the Ge(OSiH3)(SiH3)2-SiH3 + H2O2 reaction in water (Ge–Si bond oxidation, cluster model of SiGe under native oxide) (microsolvated by 3 additional H2O, c(etchant) = 1 mol/L, oxidation in multiple steps) was studied in PBE0-D3(BJ)/SMD//B3LYP-D4 (remark: this method missed its lab check; ωB97M-V's barriers for Ge and SiGe are far above those from measured etch rates), where its log10 of the Eyring rate per bond in s⁻¹ (25 °C, 1 mol/L of etchant) equals -4.0.